Computed values

rhombohedral Sn3CdSe4 in R-3m, (10-10) facet, 3.6 Å slab by HISS => CBM depth below vacuum 4.3 eV
tetragonal SnAg2CaS4 in I-42m, (100) facet, 15.3 Å slab by r2SCAN meta-GGA => valence band maximum below the vacuum level 5.9 eV
trigonal Ac2S2Te in P-3m1 by PET-MAD-S 1.6+D3(BJ) (machine-learned potential) (remark: without LO-TO splitting) => highest-frequency Γ mode without LO–TO splitting 230 cm^-1
monoclinic Bi2ZnO4 in C2/m, (010) facet, 8.5 Å slab by HSE12s+SOC => computed direct band gap 3.245 eV
BaTeSe in Imm2 by r2SCAN meta-GGA => ΔEf -1.5 eV atom⁻¹
rhombohedral NbTa3C4 in R-3m, N dopant on a C site (N_{C}) (site 4 of 5), dopant: N, 4.17% by DFT (PBEsol) => N(E) within ~0.4 eV of EF 0.326 states/eV per atom
hexagonal Ag6CaSr2 in P6/mmm, (10-10) facet, 14.1 Å slab by PET-OMAD-S (machine-learned potential) => specific surface energy 0.8 J m⁻²
rhombohedral Mo2Nb2O11 in R-3m, free-standing 2D crystal, 2 layers thick by DFT (PBEsol) => conduction-band effective mass 0.53 m₀
rhombohedral PbNiF6 in R-3 by r2SCAN meta-GGA => magnetization M 0.2 Bohr magnetons per atom
Li5PS4Cl2 in Amm2, Bi substituting for S (4-fold site), 6.25% Bi by DFT (PBEsol) => highest spin magnetic moment among all atomic sites 0.261 μB
tetragonal InCd2NaS4 in I-42m, (100) facet, 6.0 Å slab by HSE06 hybrid DFT => computed direct band gap 2.506 eV
SnCoGe in F-43m, (110) surface, 10.4 Å film by HSE06 hybrid DFT (remark: doubtful) => N(E) within ~0.2 eV of EF 0.406 states/eV per atom
tetragonal Pd9WMgLi in I4/mmm by DFT (PBEsol) => computed bandgap energy 0.0 eV
trigonal PoSbBr in P3m1, free-standing 2D crystal, 1L nanosheet by PET-MAD-S 1.6+D3(BJ) (machine-learned potential) => cleaving energy 0.4 J m⁻²
B1 yttrium antimonide, (001) facet, 9.2 Å slab by r2SCAN meta-GGA => vacuum work function 3.8 eV
tetragonal GaMn4CuSe8 in I-4m2, neutral Se monovacancy (V_{Se}) (next to 1 Ga and 3 Mn), 28-atom host supercell by r2SCAN meta-GGA => average nearest-neighbor outward relaxation at the defect site 0.013 Å, displacement d_max of the most displaced host atom 0.470 Å
Ag2ZrHf, (110) thin film, with a thickness of about 7 Å by mBEEF => vacuum work function 4.2 eV
trigonal Si3C in P-3m1, neutral Si monovacancy (V_{Si}) (next to 4 Si), 32-atom host supercell by r²SCAN-L => N(E) within ~0.4 eV of EF 0.186 states/eV per atom
orthorhombic GaVO3 in Cmcm by r2SCAN meta-GGA (remark: not the ground state) => highest spin magnetic moment among all atomic sites 1.704 μB
orthorhombic Ru2Cr in Pnma, (100) facet, 7.7 Å slab by r2SCAN meta-GGA => N(E) within ~0.2 eV of EF 1.078 states/eV per atom
tetragonal Pt2CaGeSi in P4/nmm by WC => N(E) within ~0.4 eV of EF 0.464 states/eV per atom
thortveitite-type zinc pyrovanadate by PBEsol+U => computed bandgap energy 2.3 eV
orthorhombic ZnHgSeTe in Pmn21 by DFT-LDA (remark: without LO-TO splitting) => highest-frequency Γ mode without LO–TO splitting 216 cm^-1
Rb3KAg2P2 in Pm, neutral K-on-Rb antisite (site 1 of 3), 32-atom cell, from the pure elements by MACE-MPA-0+D3(BJ) (machine-learned potential) => formation enthalpy -0.1 eV
rhombohedral Ru2TaZrBa4O12 in R-3m by MACE-MPA-0 (machine-learned potential) (remark: doubtful: the cell and its end members may not have kept one structure) => energy relative to the composition-weighted average of Ba4ZrRu3O12 and Ba4ZrTa3O12 in their R-3m forms -47.66 meV/atom
rhombohedral Sn3AuTe4 in R3m, neutral Te monovacancy (V_{Te}) (site 3 of 4), 32-atom host supercell by r2SCAN meta-GGA => average nearest-neighbor outward relaxation at the defect site -0.025 Å, displacement d_max of the most displaced host atom 0.519 Å
hexagonal CaRbCO3F in P-6m2, (11-20) facet, 12.8 Å slab by HSE06 hybrid DFT => computed direct band gap 5.390 eV
tetragonal InZn2Au2 in P4/mbm, (100) facet, 11.7 Å slab by rev-vdW-DF2 => vacuum work function 4.7 eV
hexagonal Pt5Mo in P-62m by DFT (PBEsol) => C33 449.9 GPa, C44 43.22 GPa, Poisson's ratio from the Hill-averaged bulk and shear moduli 0.381, longitudinal sound velocity vl (polycrystalline) 4.494 km s⁻¹, transverse acoustic velocity vT in polycrystalline form 1.972 km s⁻¹, Debye temperature derived from elastic moduli 268.7 K
triclinic Al3In3N4P2 in P1, neutral Al monovacancy (V_{Al}) (site 2 of 3), 24-atom host supercell by optB88-vdW (remark: doubtful) => computed largest gap near EF 0.244 eV
Ti3AlC2 in P63/mmc, Sn substituting for Ti (3-fold site), 1 in 24 by r2SCAN meta-GGA => substitutional energy 4.0 eV
HfMnO4 in P2/c by PBEsol+DMFT (remark: not the ground state) => largest long-lived d-shell local moment in the paramagnetic state 2.932 μB, largest instantaneous d-shell magnetic moment 3.127 μB